Computed values

Within r²SCAN+rVV10, a surface Co atom (bonded to 9 Co, and to Cl of the adsorbate; 0.1 Å above the adsorbate-free surface's top heavy atom; one of 3 alike) beside reacted SiHCl3 (split into Cl2Si (on Co), H (on Co) and Cl (on Co)) on Co(0001) (clean surface) (coverage 1.19 per nm²) (remark: other products may be lower) is found to have a shortest Co-Co bond distance of 2.42 Å, a longest Co-Co bond distance of 2.55 Å and a Co–Cl bond length to the adsorbate of 2.33 Å.